Computed values

[r2SCAN meta-GGA] amorphous gallium zinc oxide with an atomic Ga:Zn ratio of 1:1, O atom (bonded to 2 Ga and 1 Zn; 2.97 Å from the defect) at an O vacancy holding one H (charge -1; as H on metal; the missing O was bonded to 2 Ga and 1 Zn; nearest metals Zn at 1.7 Å, Ga at 1.9 Å, Zn at 2.5 Å, Zn at 3.0 Å and Ga at 3.1 Å) (remark: such values missed their lab check; a learned potential made the glass; metals trap two of the electrons; includes a lasting rearrangement of the glass): ¹⁷O QCC (C_Q) = 4.75 MHz, quadrupolar asymmetry = 0.27
[r2SCAN with semicore states] amorphous indium gallium oxide with an atomic In:Ga ratio of 3:1, O atom (bonded to 2 In and 1 Ga at 1.90 to 2.07 Å), defect-free, melt-quenched sample 8 (remark: such values missed their lab check; a learned potential made the glass): ¹⁷O QCC (C_Q) = 4.40 MHz
[HSE06 on r2SCAN geometries] amorphous mixed oxide of indium, gallium and zinc in the atomic proportions 1:2:1, O atom (bonded to 1 In and 2 Ga; to 1 In and 3 Ga without the defect; 3.30 Å from the defect) at interstitial H (charge -1; as a hydroxyl; nearest metals In at 2.7 Å, In at 2.9 Å, Ga at 3.1 Å, Ga at 3.2 Å and In at 3.2 Å) (remark: such values missed their lab check; a learned potential made the glass; metals trap two of the electrons, and in HSE06 such forms are almost never as stable as charge +1; includes a lasting rearrangement of the glass): ¹⁷O QCC (C_Q) = 5.06 MHz
[LAK on r2SCAN geometries] amorphous indium gallium oxide with an atomic In:Ga ratio of 2:1, O atom (bonded to 2 In and 2 Ga at 1.88 to 2.31 Å), defect-free, melt-quenched sample 8 (remark: such values missed their lab check; a learned potential made the glass): ¹⁷O QCC (C_Q) = 2.76 MHz
[LAK on r2SCAN geometries] amorphous indium zinc oxide with an atomic In:Zn ratio of 2:1, O atom (bonded to 4 In; 2.88 Å from the defect) at an O vacancy holding one H (charge +1; as H on metal; the missing O was bonded to 3 In; nearest metals In at 2.0 Å, In at 2.3 Å, In at 2.4 Å, In at 3.1 Å and In at 3.2 Å) (remark: such values missed their lab check; a learned potential made the glass; the structure isn't a minimum in HSE06): ¹⁷O QCC (C_Q) = -2.58 MHz
[r2SCAN meta-GGA] amorphous mixed oxide of indium, gallium and zinc in the atomic proportions 10:1:1, O atom (bonded to 4 In; 3.16 Å from the defect) at two interstitial H from a split H2 (charge 0; as one H on metal and a hydroxyl; the metals nearest to either H are In at 1.9 Å, In at 2.0 Å, In at 2.5 Å, In at 2.6 Å and In at 2.7 Å) (remark: such values missed their lab check; a learned potential made the glass): ¹⁷O QCC (C_Q) = 2.43 MHz, quadrupolar asymmetry = 0.56
[r2SCAN meta-GGA] amorphous In-Zn oxide (In:Zn = 5:1), O atom (bonded to 3 In; 3.06 Å from the defect) at interstitial H (charge +1; as a hydroxyl; nearest metals Zn at 2.4 Å, In at 2.6 Å, In at 2.7 Å, In at 2.8 Å and Zn at 2.8 Å) (remark: such values missed their lab check; a learned potential made the glass; the sign means little, as η is near 1): ¹⁷O QCC (C_Q) = 2.90 MHz, quadrupolar asymmetry = 0.93
[r2SCAN meta-GGA] amorphous In-Ga-Zn oxide (In:Ga:Zn = 1:1:4), O atom (bonded to 1 In, 1 Ga and 1 Zn; 3.29 Å from the defect) at an O vacancy (charge 0; the missing O was bonded to 3 Zn; nearest metals Zn at 1.6 Å, Zn at 1.7 Å, Zn at 2.1 Å, Zn at 3.0 Å and Zn at 3.0 Å) (remark: such values missed their lab check; a learned potential made the glass): ¹⁷O QCC (C_Q) = 4.64 MHz, quadrupolar asymmetry = 0.63
[LAK on r2SCAN geometries] amorphous gallium zinc oxide with an atomic Ga:Zn ratio of 2:1, O atom (bonded to 2 Ga and 1 Zn; to 2 Ga and 2 Zn without the defect; 2.76 Å from the defect) at an O vacancy holding two H (charge 0; as two H on metals; the missing O was bonded to 2 Ga and 2 Zn; nearest metals Ga at 2.2 Å, Ga at 2.4 Å, Zn at 2.5 Å, Zn at 2.6 Å and Ga at 3.6 Å) (remark: such values missed their lab check; a learned potential made the glass): ¹⁷O QCC (C_Q) = -3.36 MHz
[LAK on r2SCAN geometries] amorphous mixed oxide of indium, gallium and zinc in the atomic proportions 3:2:1, O atom (bonded to 2 In and 1 Ga; 2.75 Å from the defect) at an O vacancy with one H 2.0 Å away (charge -1; as H on metal; the missing O was bonded to 3 In and 1 Ga; the metals nearest to the vacant site are Ga at 1.8 Å, In at 1.8 Å, In at 2.2 Å, In at 2.4 Å and Ga at 3.8 Å) (remark: such values missed their lab check; a learned potential made the glass; it may ionize in a larger cell; metals trap two of the electrons, and in HSE06 such forms are almost never as stable as charge +1): ¹⁷O QCC (C_Q) = 4.56 MHz
[LAK on r2SCAN geometries] amorphous indium gallium oxide with an atomic In:Ga ratio of 1:1, O atom (bonded to 2 In and 1 Ga; 3.28 Å from the defect) at an O vacancy holding one H (charge -1; as H on metal; the missing O was bonded to 3 In and 1 Ga; nearest metals In at 1.6 Å, Ga at 1.7 Å, In at 2.4 Å, In at 2.4 Å and Ga at 3.6 Å) (remark: such values missed their lab check; a learned potential made the glass; metals trap two of the electrons, and in HSE06 such forms are almost never as stable as charge +1): ¹⁷O QCC (C_Q) = 3.81 MHz
[HSE06 on r2SCAN geometries] amorphous In-Ga-Zn oxide (In:Ga:Zn = 4:1:1), O atom (bonded to 1 In, 1 Ga and 1 Zn; 2.88 Å from the defect) at interstitial H (charge -1; as a hydroxyl; nearest metals In at 2.4 Å, Ga at 2.5 Å, In at 2.5 Å, In at 2.6 Å and Zn at 2.7 Å) (remark: such values missed their lab check; a learned potential made the glass; it may ionize in a larger cell; metals trap two of the electrons, and in HSE06 such forms are almost never as stable as charge +1; includes a lasting rearrangement of the glass): ¹⁷O QCC (C_Q) = 5.50 MHz
[r2SCAN meta-GGA] amorphous gallium zinc oxide with an atomic Ga:Zn ratio of 1:2, O atom (neighbours Ga at 1.93 Å (which has 4 O), Zn at 1.95 Å (4 O), Zn at 2.00 Å (4 O), Zn at 2.11 Å (5 O); 1.43 Å from the defect) at an O vacancy (charge +2; the missing O was bonded to 1 Ga and 3 Zn; nearest metals Ga at 1.8 Å, Zn at 2.2 Å, Zn at 2.3 Å, Zn at 2.3 Å and Zn at 3.1 Å) (remark: such values missed their lab check; a learned potential made the glass; the sign means little, as η is near 1): ¹⁷O QCC (C_Q) = 2.16 MHz, quadrupolar asymmetry = 0.87
[HSE06 on r2SCAN geometries] amorphous In-Ga-Zn oxide (In:Ga:Zn = 1:3:2), O atom (bonded to 2 In, 1 Ga and 1 Zn; to 2 In and 1 Ga without the defect; 3.89 Å from the defect) at interstitial H (charge -1; as a hydroxyl; nearest metals Ga at 2.3 Å, Zn at 2.4 Å, Zn at 2.7 Å, In at 2.8 Å and Ga at 2.8 Å) (remark: such values missed their lab check; a learned potential made the glass; metals trap two of the electrons, and in HSE06 such forms are almost never as stable as charge +1; includes a lasting rearrangement of the glass): ¹⁷O QCC (C_Q) = 4.70 MHz
[r2SCAN meta-GGA] amorphous mixed oxide of indium, gallium and zinc in the atomic proportions 2:3:1, O atom (bonded to 2 Ga and 1 Zn; 2.81 Å from the defect) at interstitial H (charge -1; as a hydroxyl; nearest metals Zn at 2.3 Å, Zn at 2.4 Å, In at 2.6 Å, Ga at 2.6 Å and Ga at 2.7 Å) (remark: such values missed their lab check; a learned potential made the glass; metals trap two of the electrons, and in HSE06 such forms are almost never as stable as charge +1; includes a lasting rearrangement of the glass): ¹⁷O QCC (C_Q) = 4.46 MHz, quadrupolar asymmetry = 0.69
[r2SCAN meta-GGA] amorphous In-Ga-Zn oxide (In:Ga:Zn = 3:1:1), O atom (bonded to 4 In; 2.58 Å from the defect) at an O vacancy holding one H (charge +1; as H on metal; the missing O was bonded to 2 In, 1 Ga and 1 Zn; nearest metals Ga at 1.7 Å, In at 2.2 Å, In at 2.3 Å, Zn at 2.7 Å and Ga at 3.2 Å) (remark: such values missed their lab check; a learned potential made the glass; includes a lasting rearrangement of the glass): ¹⁷O QCC (C_Q) = -2.99 MHz, quadrupolar asymmetry = 0.49
[LAK on r2SCAN geometries] amorphous indium zinc oxide with an atomic In:Zn ratio of 1:2, O atom (bonded to 1 In and 3 Zn; 3.04 Å from the defect) at interstitial H (charge +1; as a hydroxyl; nearest metals Zn at 2.2 Å, In at 2.5 Å, In at 2.7 Å, Zn at 2.8 Å and Zn at 2.9 Å) (remark: such values missed their lab check; a learned potential made the glass): ¹⁷O QCC (C_Q) = -2.08 MHz
[r2SCAN meta-GGA] amorphous mixed oxide of indium, gallium and zinc in the atomic proportions 1:4:1, O atom (bonded to 3 Ga; 2.67 Å from the defect) at interstitial H (charge +1; as a hydroxyl; nearest metals Ga at 2.3 Å, In at 2.8 Å, Ga at 3.0 Å, Zn at 3.1 Å and Ga at 3.2 Å) (remark: such values missed their lab check; a learned potential made the glass; includes a lasting rearrangement of the glass): ¹⁷O QCC (C_Q) = 5.69 MHz, quadrupolar asymmetry = 0.30
[LAK on r2SCAN geometries] amorphous indium zinc oxide with an atomic In:Zn ratio of 1:5, O atom (bonded to 2 In and 2 Zn at 2.06 to 2.22 Å), defect-free, melt-quenched sample 5 (remark: such values missed their lab check; a learned potential made the glass): ¹⁷O QCC (C_Q) = 3.59 MHz
[r2SCAN meta-GGA] amorphous In-Ga oxide (In:Ga = 1:5), O atom (neighbours Ga at 1.86 Å (which has 4 O), Ga at 1.87 Å (5 O), In at 2.05 Å (5 O); 3.35 Å from the defect) at an O vacancy (charge 0; the missing O was bonded to 1 In and 2 Ga; nearest metals Ga at 1.3 Å, Ga at 1.4 Å, In at 2.6 Å, Ga at 3.3 Å and In at 3.7 Å) (remark: such values missed their lab check; a learned potential made the glass): ¹⁷O QCC (C_Q) = 5.88 MHz, quadrupolar asymmetry = 0.50
[HSE06 on r2SCAN geometries] amorphous mixed oxide of indium, gallium and zinc in the atomic proportions 2:1:3, O atom (bonded to 2 In and 1 Ga; 3.76 Å from the defect) at interstitial H (charge +1; as a hydroxyl; nearest metals Ga at 2.4 Å, Zn at 2.6 Å, Zn at 2.7 Å, In at 2.7 Å and Ga at 3.0 Å) (remark: such values missed their lab check; a learned potential made the glass; the sign means little, as η is near 1): ¹⁷O QCC (C_Q) = 3.66 MHz
[r2SCAN with semicore states] amorphous indium zinc oxide with an atomic In:Zn ratio of 1:1, O atom (bonded to 2 In and 2 Zn at 1.92 to 2.24 Å), defect-free, melt-quenched sample 5 (remark: such values missed their lab check; a learned potential made the glass): ¹⁷O QCC (C_Q) = -1.17 MHz
[r2SCAN with semicore states] InGaZnO4 (amorphous, quench rate = 3 K/ps), O atom (bonded to 3 In and 1 Zn at 2.01 to 2.23 Å), defect-free, melt-quenched sample 6 (remark: such values missed their lab check; a learned potential made the glass): ¹⁷O QCC (C_Q) = 2.51 MHz
[LAK on r2SCAN geometries] amorphous gallium zinc oxide with an atomic Ga:Zn ratio of 1:5, O atom (bonded to 4 Zn; 3.11 Å from the defect) at interstitial H (charge -1; as a hydroxyl; nearest metals Zn at 2.4 Å, Zn at 2.4 Å, Zn at 2.5 Å, Ga at 2.6 Å and Zn at 2.8 Å) (remark: such values missed their lab check; a learned potential made the glass; metals trap two of the electrons, and in HSE06 such forms are almost never as stable as charge +1): ¹⁷O QCC (C_Q) = 2.56 MHz